DFT results

Task: estimate the r2SCAN meta-GGA result for ZnHf4Se8 (space group No. 216) (element: Hf).
Answer: average screening-induced shift of the hafnium 4f7/2 level -0.23 eV